MgPdF6 (01-12)/AlN (11-20) heterointerface by r2SCAN+rVV10 with HSE06 band edges => valence band offset Ev(MgPdF6) − Ev(AlN) -1.85 eV, conduction band offset Ec(MgPdF6) − Ec(AlN) -3.26 eV
InSe/MgPSe3 vdW heterojunction by HSE06 with r2SCAN's spin-orbit shift => theoretical band gap of MgPSe3 3.04 eV, theoretical band gap of InSe 2.39 eV
LaSF (001)/NaCl (100) heterointerface, lattice match 2 by r2SCAN+rVV10 with HSE06 band edges => valence band offset Ev(LaSF) − Ev(NaCl) 0.900 eV, conduction band offset Ec(LaSF) − Ec(NaCl) -3.43 eV
CsAu (110)/HgI2 (001) interface by r2SCAN+rVV10 => ideal work of separation 0.266 J/m2, shortest distance across the interface 3.37 Å, interface dipole -0.783 eV
monolayer ZrS3 on AuAl2(111) by r2SCAN+rVV10 (remark: the sheet didn't stay whole) => ideal work of separation (unrelaxed) 2.15 J/m2, interlayer spacing at the contact 2.15 Å, WF of the contact 4.40 eV, vacuum level with the sheet relative to that without it 0.610 eV
trigonal Si3N4 (10-10)/InGaSb2 (100) [zincblende (110)] interface by r2SCAN+rVV10 => ideal work of separation 1.53 J/m2, shortest distance across the interface 1.86 Å, interface dipole -0.0165 eV
MoSe2/SnS vdW heterojunction by r2SCAN+rVV10 with HSE06 band edges (remark: this method failed a lab check: barrier for holes) => valence band offset Ev(SnS) − Ev(MoSe2) 0.447 eV
film of Hf3AlN (001) on RbSmSe2 (10-14), lattice match 2 by r2SCAN+rVV10 with HSE06 band edges (remark: this method failed a lab check: a barrier's change between two metals on one substrate; 4f levels left out) => n-type Schottky barrier height 0.256 eV, p-type Schottky barrier height 2.26 eV